1. CuAl [Pnma]: r2SCAN meta-GGA first moment of the normalized copper partial phonon density of states 158 1/cm, first moment of the normalized aluminum partial phonon density of states 260 1/cm
2. SrSbAsO6 [P312]: r2SCAN meta-GGA first moment of the normalized strontium partial phonon density of states 130 1/cm, first moment of the normalized antimony partial phonon density of states 243 1/cm, first moment of the normalized arsenic partial phonon density of states 311 1/cm, first moment of the normalized oxygen partial phonon density of states 482 1/cm